Computed values

rhombohedral GaAl3P2Bi2 in R3m | PBEsol+D3(BJ) | volume: 24.8 Å³ per atom
tetragonal RhNi2Sn in P4/mmm | DFT-r2SCAN | volume: 13.6 Å³ per atom
La2RhAuC in P4/mmm | DFT-r2SCAN | energy of formation: -0.66 eV per atom
monoclinic Sr6Te3S2Se in C2 | DFT-HSE06 | volume: 33.0 Å³ per atom
B7N4Sb3 in I-4m2 | PET-OMat-S (machine-learned potential) (remark: without LO-TO splitting) | top optical phonon: 1054 cm⁻¹
tetragonal TiIrCu2 in P4/nmm | DFT (LDA) | energy of formation: -0.32 eV per atom
tetragonal CaAgMgSi2 in I-4m2 | DFT-HSE06 | energy of formation: -0.33 eV per atom
tetragonal LaCo2SiGe in I4mm | DFT-PBEsol (remark: without LO-TO splitting) | top optical phonon: 385 cm⁻¹
monoclinic InSb3P2As2 in Cm, on the lattice of InGa3P2As2 | DFT-PBEsol | mean distance to the nearest neighbour: 2.653 Å | mean distance from the Sb site to its 4 nearest neighbours: 2.789 Å
tetragonal YGaO2S in P4mm | DFT-HSE06 | calculated band gap: 3.29 eV
GaAl3N3As in P3m1 | DFT-r2SCAN | lowest optical phonon at the zone centre (negative if imaginary): 75.59 cm⁻¹
tetragonal Fe4Ag5 in I4/mmm, on the lattice of Fe4Pt5 | r2SCAN+rVV10 | net moment: 1.25 μB per atom
trigonal TaWCSe2 in P3m1 | r2SCAN+D3(BJ) | density of states within about 0.2 eV of the Fermi level: 0.369 states/eV per atom
orthorhombic Cd5SSe3Te in Imm2 | DFT-r2SCAN | volume: 29.3 Å³ per atom
monoclinic Li2AlIrO4 in P2/m | N12 | static permittivity: 17.5
8H-ZnS | AM05 | calculated band gap: 2.15 eV [measured: band gap = 3.83 eV (8H)]
K2PtAs2 in Cmcm, on the lattice of K2PtP2 | B1WC | calculated band gap: 1.24 eV
tetragonal Rb2MgGeTe4 in I-42m, -1.6% biaxial strain in the (100) plane | DFT (LDA) | volume: 32.0 Å³ per atom
delafossite YCuO2 in R-3m, -2% uniaxial strain along [11-20] | optB88-vdW | calculated smallest direct gap: 2.839 eV
tetragonal TaV2Mo5 in I4/mmm, on the lattice of TaNb2Mo5 | DFT-HSE06 | calculated band gap: 0.00 eV
tetragonal Ti3Mn2Fe in P4/mmm | DFT-PBEsol | lowest optical phonon at the zone centre (negative if imaginary): 112.0 cm⁻¹
tetragonal PdCu2Al3 in P4/mmm | WC | volume: 13.5 Å³ per atom
monoclinic Rb2SrSnPbSe4 in Cm | DFT-PBEsol | bulk modulus: 21 GPa
tetragonal Zn2PBr in I-42d, -0.5% uniaxial strain along [001] | DFT-r2SCAN | volume: 23.4 Å³ per atom